* (001)-oriented C49 ZrSi₂ surface, 5.5 Å film: PET-OMAD-S (machine-learned potential) surface energy 1.80 J/m²
* (111)-oriented Cu3Au-type TiZn₃ surface, 11.1 Å film: GGA-PBE (remark: doubtful: it includes the strain energy of another functional's geometry) surface energy 1.51 J/m²
* (110)-oriented Fe1 Ni1 Pt2 surface (No. 123), 3.8 Å film: PET-OMat-S (machine-learned potential) surface energy 2.10 J/m²
* ZrPtSi (F-43m), (110) surface, 6.4 Å film: LDA (remark: doubtful: it includes the strain energy of another functional's geometry) surface energy 2.28 J/m²
* (100)-oriented ordered CoGe₀.₅Si₀.₅ surface (No. 4), 8.9 Å film: PET-OMat-S (machine-learned potential) surface energy 1.41 J/m²
* (110)-oriented ordered Hf₁.₅Ti₀.₅CN surface (No. 99), 6.8 Å film: r²SCAN surface energy 1.64 J/m²
* (110)-oriented Al1 O4 Ta1 surface (No. 109), 4.6 Å film: r²SCAN surface energy 1.25 J/m²
* (101̄0)-oriented delta′-NbN surface, 10.1 Å film: r²SCAN+rVV10 (remark: doubtful: it includes the strain energy of another functional's geometry) surface energy 2.49 J/m²
* (001)-oriented rock salt ThN surface, 7.7 Å film: r²SCAN+rVV10 (remark: doubtful: it includes the strain energy of another functional's geometry) surface energy 1.53 J/m²
* BN (F-43m), (110) surface, 3.8 Å film: r²SCAN+rVV10 (remark: doubtful: it includes the strain energy of another functional's geometry) surface energy 3.51 J/m²
* ThCr2Si2-type BaPd2As2 (I4/mmm), (100) surface, 6.8 Å film: PW91 (remark: doubtful: it includes the strain energy of another functional's geometry) surface energy 0.77 J/m²
* TaNbCS (Imm2), (010) surface, 7.9 Å film: MACE-MPA-0 (machine-learned potential) surface energy 1.57 J/m²